DFT results

With AM05, we obtain for MnP-type nickel monosilicide a density of states within about 0.2 eV of the Fermi level of 0.257 states/eV per atom. With rev-vdW-DF2, we obtain for B2 HfCo (remark: not the ground state) a density of states within about 0.2 eV of the Fermi level of 1.037 states/eV per atom, a mean Fermi velocity of 3.616 10⁵ m/s, a spin polarisation near the Fermi level of -11.92 % and a largest spin moment on one atom of 0.677 μB. With DFT-PBEsol, we obtain for a (010) slab of BaSb₂ in No. 12 (7.7 Å thick layer) a density of states within about 0.2 eV of the Fermi level of 0.559 states/eV per atom. With DFT-PBE, we obtain for a 2D slab of NbSSe in No. 164 (thickness 1 layer) a density of states within about 0.2 eV of the Fermi level of 0.905 states/eV per atom. With vdW-DF, we obtain for the (110) surface of WGeSi in I4mm (4.6 Å film) (remark: doubtful) a density of states within about 0.2 eV of the Fermi level of 0.868 states/eV per atom. With DFT-PBE, we obtain for a (110) slab of fluorite-type Al₂Cu in No. 225 (12.2 Å thick layer) (remark: doubtful) a density of states within about 0.2 eV of the Fermi level of 0.343 states/eV per atom. With DFT-PBE, we obtain for a 2D slab of SbNbSe₄ in No. 10 (thickness of 2 layers) a density of states within about 0.2 eV of the Fermi level of 0.192 states/eV per atom. Calculations on a (11-20) slab of HfNbCN in No. 160 (7.9 Å thick layer) with DFT-PBE yield a density of states within about 0.2 eV of the Fermi level of 0.409 states/eV per atom. Calculations on Na₂CdPb in No. 216 with r2SCAN+SOC yield a density of states within about 0.2 eV of the Fermi level of 0.126 states/eV per atom. Calculations on a (0001) film of Te (about 14 Å thick, with S for the outermost Te) with PBEsol+D3(BJ) yield a density of states within about 0.2 eV of the Fermi level of 0.296 states/eV per atom. Calculations on a (010) slab of monoclinic triiron tetraselenide in No. 12 (6.8 Å thick layer) with DFT-PBE yield a density of states within about 0.2 eV of the Fermi level of 0.690 states/eV per atom, a spin polarisation near the Fermi level of -7.18 % and a largest spin moment on one atom of 2.063 μB. With DFT-r2SCAN, we obtain for the (11-20) surface of Li5TlIn in R3m (9.1 Å film) (remark: doubtful) a density of states within about 0.2 eV of the Fermi level of 0.320 states/eV per atom. Calculations on a (001)-oriented slab of MoCo₂B₄ (thickness ≈ 12 Å) with DFT-PBEsol yield a density of states within about 0.2 eV of the Fermi level of 0.405 states/eV per atom. With DFT-PBE, we obtain for a (110) slab of CaF2-type platinum dialuminide (12.5 Å thick layer) a density of states within about 0.2 eV of the Fermi level of 0.427 states/eV per atom. With DFT-r2SCAN, we obtain for a (100) slab of LaRhGe₃ in No. 107 (6.7 Å thick layer) (remark: doubtful) a density of states within about 0.2 eV of the Fermi level of 0.332 states/eV per atom. With optB86b-vdW, we obtain for B19 WIr in Pmma a density of states within about 0.2 eV of the Fermi level of 0.630 states/eV per atom and a mean Fermi velocity of 5.402 10⁵ m/s. Calculations on a (010) slab of ordered CoSi₀.₂₅Ge₀.₇₅ in No. 8 (3.6 Å thick layer) with DFT-PBEsol yield a density of states within about 0.2 eV of the Fermi level of 0.878 states/eV per atom. With DFT-r2SCAN, we obtain for the (11-20) surface of alpha-Zr in P63/mmc (11.1 Å film) a density of states within about 0.2 eV of the Fermi level of 0.890 states/eV per atom. Calculations on HfTa₂O₆ in No. 164 with DFT-r2SCAN yield a density of states within about 0.2 eV of the Fermi level of 0.317 states/eV per atom. With DFT-r2SCAN, we obtain for a (001) slab of PtSn₄ in No. 68 (6.4 Å thick layer) a density of states within about 0.2 eV of the Fermi level of 0.465 states/eV per atom. With DFT-PBE, we obtain for a 2D slab of titanium(IV) sulfide in No. 164 (thickness of 2 layers) (remark: doubtful) a density of states within about 0.2 eV of the Fermi level of 0.141 states/eV per atom. Calculations on a (101) slab of BaNi₂P₂ in No. 139 (11.3 Å thick layer) with DFT (LDA) yield a density of states within about 0.2 eV of the Fermi level of 0.682 states/eV per atom. With DFT-PBE, we obtain for a (110) slab of zinc-blende gallium bismuthide (13.4 Å thick layer) (remark: doubtful) a density of states within about 0.2 eV of the Fermi level of 0.046 states/eV per atom. Calculations on a (010) slab of FeB-type YPt (4.5 Å thick layer) with PW91 yield a density of states within about 0.2 eV of the Fermi level of 0.604 states/eV per atom.